r2SCAN+rVV10 run on hydroxylated monoclinic ZrO2(-111) surface bearing 4.5 bridging OH per nm², reaction O-H* + AlCl3 → O-AlCl2* + HCl (first ligand exchange), cell area 1.33 nm² (remark: includes a rearrangement of the surface) finished: zero-point correction to the adsorption energy before reaction = 0.04 eV